Crystal & Symmetry & System & Method & Remark & Result \\
\hline
TiRh$_{2}$Al$_{3}$ & - & slab model of the (110) surface, thickness ≈ 8 Å, indices referred to the ordered cell & PBEsol & - & computed electronic band gap 0.00 eV \\
WAl$_{12}$ & #204 & Na$_{Al}$, 1 out of 24 & BEEF-vdW & - & N(E) within ~0.4 eV of E$_{F}$ 0.403 states/eV per atom \\
SrMg2In9 & P4/mmm & Au substituting for Mg, 1 in 8 & r2SCAN & doubtful: the k-mesh, or the interpolation on it, may be too coarse & length of lattice vector a 4.768 angstrom; lattice parameter c 13.55 angstrom; average distance from the dopant site to its 12 nearest neighbors 3.405 angstrom \\
L12 MnNi$_{3}$ & - & Li$_{Ni}$, 1 out of 24 & r2SCAN+rVV10 & - & ΔE$_{sub}$ 0.84 eV \\
PbSnSeTe & R-3m & - & r2SCAN & - & length of lattice vector a 4.439 angstrom; lattice parameter c 43.45 angstrom \\
Ti$_{4}$IrCu & - & slab model of the (110) surface, ~8 Å thick, outermost Cu replaced by Li & PBEsol & - & N(E) within ~0.2 eV of E$_{F}$ 1.065 states/eV per atom; electron spin polarization in an energy window around E$_{F}$ 8.27 %; maximum local spin moment 0.565 Bohr magnetons \\
ScV$_{3}$Ir$_{12}$ & #229 & - & r2SCAN & - & ΔE$_{f}$ -0.59 eV per atom \\
Rb$_{2}$PbTe$_{2}$ & #72 & Va$_{Pb}^{0}$, pure-element reservoirs, 30-atom supercell & r2SCAN & - & defect formation enthalpy ΔH$_{f}$ 1.13 eV \\
Ga4NP2Sb & P3m1 & (11-20) surface, 5.7 Å film & r2SCAN & - & electron affinity 4.29 eV \\
TlMnAsI6 & P312 & neutral I interstitial, 27-atom cell & r2SCAN & - & net spin magnetisation per cell 14 Bohr magnetons; maximum local spin moment 4.595 Bohr magnetons \\
Ba2LaNbO6 & C2/m & As substituting for O (5-fold site), 1 in 24 & TASK & - & net spin magnetisation per cell 0.998 Bohr magnetons; maximum local spin moment 0.371 Bohr magnetons \\
In2GaAsSb2 & I-4m2 & Zn substituting for In, 1 in 10 & HSE06 & doubtful & ΔE$_{sub}$ 0.57 eV \\
Tl$_{4}$InBr$_{5}$ & #87 & (110) facet, 14.6 Å thin film & HISS+SOC & - & computed lowest direct bandgap 2.818 eV \\
barium magnesium fluoride & #63 & (010) facet, 21.6 Å thin film & r2SCAN & - & ionization potential 8.73 eV \\
Ta$_{2}$S$_{3}$ & #11 & - & PET-OMAD-S (machine-learned potential) & - & B$_{0}$ 106 GPa \\
Nb2MoTe6 & C2/m & - & r2SCAN+D3(BJ) & - & volume per atom 26.6 Å3/atom \\
CdHg2Te3 & P3m1 & Au substituting for Hg (site 3 of 4), 1 in 12 & LDA & - & computed gap between the highest occupied and lowest unoccupied levels 0.000 eV \\
MgMn$_{2}$O$_{8}$ & - & W$_{Mn}$ in a sheet, 1 out of 6 & HISS & doubtful: differences from other cells or methods may come from unequal k-meshes, smearings or other settings & computed widest band gap in the vicinity of the Fermi level 1.915 eV; computed gap between the highest occupied and lowest unoccupied levels 1.915 eV; maximum local spin moment 0.710 Bohr magnetons \\
ordered Ta$_{0.5}$Nb$_{0.5}$W$_{1.75}$Mo$_{0.25}$ & #156 & Hf$_{Nb}$ (14-fold site), 1 out of 6 & LDA & doubtful: it includes the strain energy of another functional's geometry & ΔE$_{sub}$ 0.23 eV \\
strontium orthostannate & #138 & P$_{O}$ (site 2 of 3), 1 out of 16 & r2SCAN+rVV10 & - & ΔE$_{sub}$ 7.64 eV \\
LaBiO$_{3}$ & #14 & - & HISS+SOC & - & computed lowest direct bandgap 2.881 eV \\
CdMn$_{2}$Br$_{6}$ & #162 & 2D sheet, 2 ML & LDA & - & net spin moment 1.11 μB per atom \\
SrCa$_{2}$Te$_{3}$ & #71 & - & LDA & - & v$_{t}$ (polycrystal) 2.321 km/s; Debye temperature from elastic constants 242.7 K \\
HfRu$_{2}$Ge & #225 & (110) facet, 4.4 Å thin film & r2SCAN & - & work function φ 4.17 eV \\